Calculated properties

the (110) MoO₃ surface (I-42d, no. 122) (on: anion) was studied in r2SCAN+U, where its adsorption energy of H on an anion equals -1.12 eV.
Within r2SCAN+rVV10, Bi₄Rh (Fddd, no. 70) is found to have a magnetic moment of 0.00 μB/atom.
Within DFT (LDA), Pt is found to have a magnetic moment of 0.00 μB/atom.
Within r2SCAN+D4, BaK₂O₂ (R-3m, no. 166) is found to have a bulk modulus of 13 GPa.
Within DFT-r2SCAN, WB4 (P63/mmc) is found to have a magnetic moment of 0.00 μB/atom.
Hf₁₃Be₁₂Te₁₂ (Pmmn, no. 59) was studied in r2SCAN+rVV10, where its calculated band gap equals 0.00 eV.
Within DFT-HSE06, GaInAuAgO₄ (Pmma, no. 51) is found to have a calculated least direct gap of 2.01 eV, a calculated band gap with spin-orbit coupling of 1.32 eV, a density of 8.56 g/cm³ and an energy above competing phases of 22 meV/atom.
A neutral Fe vacancy (V_Fe) in Pt₂NiCo₂Fe (Cmmm, no. 65) (Fe-rich) was studied in DFT-r2SCAN, where its formation energy equals 2.08 eV.
Ga₂TeSe (Pmma, no. 51) was studied in the study of doping limits (r2SCAN+rVV10, against HSE06's band edges), where its p-type doping limit above the valence-band top equals -0.77 eV.
Sn₂Pd (I4/mcm, no. 140) was studied in DFT-r2SCAN, where its magnetic moment equals 0.00 μB/atom.
Within DFT-r2SCAN, MoSi₂ (Pnma, no. 62) is found to have a shear modulus of 159 GPa and a Young's modulus of 379 GPa. Experimentally, MoSi2 (I4/mmm) has a Young's modulus of 407 GPa. Experimentally, MoSi2 (tetragonal, I4/mmm) has a shear modulus of 164.8 GPa (about 95% dense, 5.991 g/cc).
Within r2SCAN+rVV10, Al₆Cd₂Te₁₁ (C2, no. 5) is found to have a shear modulus of 17 GPa and a Young's modulus of 44 GPa.
the (331) Al₂PtNi surface (Fm-3m, no. 225) (no spin) was studied in r2SCAN+rVV10, where its surface energy equals 1.79 J/m2.
Within DFT-r2SCAN, YTl₃O₆ (Ia-3, no. 206) is found to have a magnetic moment of 0.00 μB/atom.
Within HSE06+D3, CdLi₂SiTe₃Se (Cm, no. 8) is found to have a volume of 26.7 Å³/atom.
spinel MgGa2O4 (Fd-3m) was studied in DD-RSH-CAM with spin-orbit coupling, where its calculated band gap equals 6.80 eV.
the (001) HfSiSe surface (P4/nmm, no. 129) was studied in DFT-r2SCAN (remark: on (001), next to Hf and Se), where its barrier to splitting gaseous H2 in r2SCAN equals 2.19 eV, its transition-state energy for splitting H2 in r2SCAN equals 2.19 eV and its energy of H2's fragments side by side in r2SCAN equals 1.93 eV.
Within DFT-r2SCAN, Zr2SnSi3 (Cmcm) is found to have a magnetic moment of 0.00 μB/atom.
Within DFT-r2SCAN, TaTiSc₄C₅ (C2, no. 5) is found to have a volume of 13.3 Å³/atom.
CrNi₄LiO₆ (C2/m, no. 12) was studied in r2SCAN+U+rVV10, where its bulk modulus equals 197 GPa.
the (010) WLi₃NaO₅ surface (P-1, no. 2) was studied in DFT-r2SCAN, where its surface energy equals 0.52 J/m2.
Within DFT-r2SCAN, the (010) M'-type TaYO₄ surface (remark: on (010), next to O and Y) is found to have a barrier to splitting adsorbed H2 in r2SCAN of 1.68 eV, a barrier to splitting gaseous H2 in r2SCAN of 1.56 eV, an energy of H2's fragments side by side in r2SCAN of 1.41 eV and a transition-state energy for splitting H2 in r2SCAN of 1.56 eV.
Within DFT-HSE06, Be₃ZnSe₃S (Pmn2₁, no. 31) is found to have a calculated least direct gap of 4.17 eV.
NbLiNa₂O₄ (P2/c, no. 13) was studied in DFT-r2SCAN, where its magnetic moment equals 0.00 μB/atom.
Lu₂C (Fd-3m, no. 227) was studied in r2SCAN+D4, where its bulk modulus equals 81 GPa.
Within r2SCAN+rVV10, Mg₆Ca₁₂Sb₄As₂S₉ (C2/m, no. 12) is found to have a density of 3.18 g/cm³, an energy above competing phases of 79 meV/atom and a cohesive energy of 4.22 eV/atom.
Within DFT-r2SCAN, La₂OSe₂ (P2₁/c, no. 14) is found to have a formation energy of -2.83 eV/atom.
Within DFT-r2SCAN, AgCu2PSe4 (I-42m) is found to have a formation energy of -0.19 eV/atom.
BeAlCrO4 (P4122) was studied in DFT-r2SCAN, where its density equals 4.26 g/cm³, its energy above competing phases equals 65 meV/atom and its cohesive energy equals 6.03 eV/atom.
Cd₂GeSiAsP₃ (P1, no. 1) was studied in DFT-r2SCAN, where its magnetic moment equals 0.00 μB/atom.
RbF (P6₃/mmc, no. 194) was studied in DD-RSH-CAM with spin-orbit coupling, where its calculated excess of the least direct gap over the band gap by DD-RSH-CAM equals 0.00 eV.
Within r2SCAN+rVV10, Bi₃SnTi₆Cs (C2/m, no. 12) is found to have a formation energy of -0.38 eV/atom.